* Ca1 Cu1 Hf1 O4 (I4mm): SevenNet-l3i5 (machine-learned potential) lowest optical phonon at the zone centre (negative if imaginary) -56.95 cm⁻¹
* Ge7 Si1 Sn4 (P3m1): PET-OMAD-S (machine-learned potential) lowest optical phonon at the zone centre (negative if imaginary) 26.06 cm⁻¹
* ordered H2Mg0.5Zn0.5O2 (C2/m): SevenNet-l3i5+D3(BJ) (machine-learned potential) lowest optical phonon at the zone centre (negative if imaginary) 133.8 cm⁻¹
* KNaH4N2 (Pm): PET-OMat-S (machine-learned potential) lowest optical phonon at the zone centre (negative if imaginary) -231.6 cm⁻¹